Calculated properties

Calculations on Y4SeO2 in R-3m ((11-20) plane strained biaxially by -0.5%) with hybrid DFT (HSE06) yield a computed band gap Eg of 0.00 eV.